First-principles data

Formula & Space group & Case & Theory & Result \\
\hline
Ga$_2$SiSe & I$\bar{4}$2d & interstitial Cu & the study of a defect (r2SCAN, against HSE06's band edges) & defect formation energy at mid-gap under the most favorable growth conditions 1.71 eV; interstitial formation energy at mid-gap (elemental reference) 1.41 eV \\
ZnIn2SnP4 & I-42m & Li on Zn's site & the study of a defect (r2SCAN, against HSE06's band edges) & defect formation energy at mid-gap under the most favorable growth conditions 0.50 eV \\
ordered CuIn$_{0.5}$Al$_{0.5}$Te$_2$ & I$\bar{4}$ & Fe at the Al position & the study of a defect (r2SCAN+rVV10, against HSE06's band edges) & defect formation energy at mid-gap under the most favorable growth conditions 0.28 eV \\
wurtzite ZnO & P63mc & Tl on Zn's site & the study of a defect (r2SCAN, against HSE06's band edges, with one trapped carrier's self-interaction removed) & defect formation energy at mid-gap under the most favorable growth conditions 0.33 eV \\
anti-Ruddlesden–Popper Ca$_4$Bi$_2$O & - & vacancy on the O sublattice & the study of a defect (r2SCAN+rVV10, against HSE06's band edges) & defect formation energy at mid-gap under the most favorable growth conditions 0.04 eV \\
ordered AgGaSe$_{1.5}$S$_{0.5}$ & C2 & Bi at the Se position & the study of a defect (r2SCAN, against HSE06's band edges) & defect formation energy at mid-gap under the most favorable growth conditions 1.59 eV \\
PbAs2O4 & P21/c & Ge on As's site & the study of a defect (r2SCAN+rVV10, against HSE06's band edges) & defect formation energy at mid-gap under the most favorable growth conditions 1.22 eV \\
InTa7O19 & P-6c2 & interstitial Co & the study of a defect (r2SCAN, against HSE06's band edges) & defect formation energy at mid-gap under the most favorable growth conditions -1.11 eV; interstitial formation energy at mid-gap (elemental reference) -1.11 eV \\
ZnH2C4O4 & C2/c & Co on C's site & the study of a defect (r2SCAN, against HSE06's band edges) & defect formation energy at mid-gap under the most favorable growth conditions 2.06 eV \\
ordered In$_{0.5}$Al$_{0.5}$N & Pmc2$_1$ & Ni at the In position & the study of a defect (r2SCAN, against HSE06's band edges) & defect formation energy at mid-gap under the most favorable growth conditions 2.67 eV \\
Mg$_2$CdSeS$_2$ & Cmc2$_1$ & interstitial O & the study of a defect (r2SCAN+rVV10, against HSE06's band edges) & defect formation energy at mid-gap under the most favorable growth conditions 1.87 eV; interstitial formation energy at mid-gap (elemental reference) -0.90 eV \\
orthorhombic CaTiO3 & Pnma & interstitial Pd & the study of a defect (r2SCAN, against HSE06's band edges) & defect formation energy at mid-gap under the most favorable growth conditions 2.98 eV; interstitial formation energy at mid-gap (elemental reference) 2.98 eV \\
ordered Ga$_{0.25}$Al$_{0.75}$N & Pm & Pd at the Ga position & the study of a defect (r2SCAN, against HSE06's band edges) & defect formation energy at mid-gap under the most favorable growth conditions 6.06 eV \\
calcium oxide (CaO$_3$) & Aea2 & Ge at the O position & the study of a defect (r2SCAN, against HSE06's band edges, with one trapped carrier's self-interaction removed) & defect formation energy at mid-gap under the most favorable growth conditions -0.07 eV \\
ordered Ba$_{0.5}$Sr$_{0.5}$O & R$\bar{3}$m & interstitial Li & the study of a defect (r2SCAN, against HSE06's band edges) & defect formation energy at mid-gap under the most favorable growth conditions -0.39 eV; interstitial formation energy at mid-gap (elemental reference) -0.64 eV \\
In4Te3 & Pnnm & interstitial P & the study of a defect (r2SCAN+rVV10, against HSE06's band edges) & defect formation energy at mid-gap under the most favorable growth conditions 2.30 eV; interstitial formation energy at mid-gap (elemental reference) 1.60 eV \\
gamma-tantalum oxide nitride & - & interstitial Ni & the study of a defect (r2SCAN, against HSE06's band edges) & defect formation energy at mid-gap under the most favorable growth conditions 0.52 eV; interstitial formation energy at mid-gap (elemental reference) 0.52 eV \\
CaSn(BO$_3$)$_2$ & R$\bar{3}$ & vacancy on the O sublattice & the study of a defect (r2SCAN, against HSE06's band edges) & defect formation energy at mid-gap under the most favorable growth conditions 2.29 eV \\
PdSe (palladium monoselenide) & P4$_2$/mbc & interstitial Cu & the study of a defect (r2SCAN, against HSE06's band edges) & defect formation energy at mid-gap under the most favorable growth conditions 0.04 eV; interstitial formation energy at mid-gap (elemental reference) 0.02 eV \\
antifluorite magnesium methanide & - & interstitial Mn & the study of a defect (r2SCAN, against HSE06's band edges) & defect formation energy at mid-gap under the most favorable growth conditions 3.21 eV; interstitial formation energy at mid-gap (elemental reference) 3.09 eV \\
Ag$_2$HgGeTe$_2$S$_2$ & C2 & Y at the Ge position & the study of a defect (r2SCAN+rVV10, against HSE06's band edges) & defect formation energy at mid-gap under the most favorable growth conditions 2.32 eV \\
beta-yttrium(III) fluoride & - & interstitial O & the study of a defect (r2SCAN, against HSE06's band edges) & defect formation energy at mid-gap under the most favorable growth conditions 3.37 eV; interstitial formation energy at mid-gap (elemental reference) 2.27 eV \\
titanium gallium oxide (Ti$_6$Ga$_2$O) & Fm$\bar{3}$m & Ti self-interstitial & the study of a defect (r2SCAN, against HSE06's band edges) & defect formation energy at mid-gap under the most favorable growth conditions 5.23 eV; interstitial formation energy at mid-gap (elemental reference) 5.11 eV \\
Sc2Se3 & Fddd & interstitial Cl & the study of a defect (r2SCAN, against HSE06's band edges) & defect formation energy at mid-gap under the most favorable growth conditions 2.38 eV; interstitial formation energy at mid-gap (elemental reference) 0.76 eV \\